Computed values

crystal; space group; functional; lowest ω_opt(Γ) (< 0 if imaginary) [cm-1]
TaW₆; C2/m; GFN1-xTB (tight binding); 89.82
PtZn₂Sn; P6₃/mmc; PET-OMat-S (machine-learned potential); 18.29
LaHg₂Zn; Fm3̄m; PET-MAD-S 1.6 (machine-learned potential); 76.45
In₃Ga₃P₂As₄; P3m1; PET-OMAD-S (machine-learned potential); 31.79